Computed values

## Al3InP4 (P-43m), Ca_Al defect, ordered phase of the alloy
DFT-HSE06 results
Ca–P nearest-neighbour bond length for charge 0: 2.69 Å
distance of the Ca atom from the lattice site, charge 0: 0.26 Å
Ca–P nearest-neighbour bond length for charge -1: 2.68 Å
distance of the Ca atom from the lattice site, charge -1: 0.03 Å